Sr2Mn2CP2 (space group C2/m, monoclinic) by PET-OMat-S (machine-learned potential) -> bulk modulus 70 GPa
SnMg2F6 (space group P-62m, hexagonal), -0.5% uniaxial strain along [0001] by DFT-PBEsol -> volume 13.5 Å³ per atom
CdBr2 (cadmium bromide), freestanding sheet, +2% uniaxial strain in its plane, at right angles to a shortest lattice vector by BLYP -> electron affinity 4.31 eV
CdCu8 (space group I4/mmm, tetragonal) by MS-B86bl (remark: doubtful: it includes the strain energy of another functional's geometry) -> energy of formation 0.04 eV per atom
MgHg2Te3 (space group P-3m1, trigonal) by PET-OMAD-S (machine-learned potential) (remark: without LO-TO splitting) -> top optical phonon 187 cm⁻¹
ScCdGa (space group P-6m2, hexagonal), on the lattice of ScAgGa by OFR2 -> reflectance at 589 nm 49.11 %, refractive index at 589 nm 3.079, extinction coefficient at 589 nm 2.750, refractive index at 193 nm 0.797, extinction coefficient at 193 nm 2.260
CaZrWO6 (space group P312, trigonal) by DFT-PBEsol -> static permittivity 20.8
La2STeH2 (space group P-3m1, trigonal) by hybrid DFT (HSE06) -> volume 20.2 Å³ per atom
YTi2Al4 (space group I4/mmm, tetragonal) by DFT (r2SCAN) -> lattice constant a 6.866 Å, lattice constant c 5.436 Å, density 3.791 g/cm³, mean distance to the nearest neighbour 2.732 Å
C20H14N2O8 (space group P-1, triclinic), at 4 GPa by r²SCAN+D3(BJ) (remark: without LO-TO splitting) -> top optical phonon 3263 cm⁻¹
MgHg3S2Se2 (space group R3m, rhombohedral) by PBE0-1/3 -> calculated band gap 1.66 eV
Mn2Fe4SiGe (space group P4/mmm, tetragonal) by DFT-PBEsol -> density 8.352 g/cm³, mean distance to the nearest neighbour 2.399 Å, lattice constant a 3.929 Å, lattice constant c 5.590 Å, mean distance from the Fe site to its 14 nearest neighbours 2.571 Å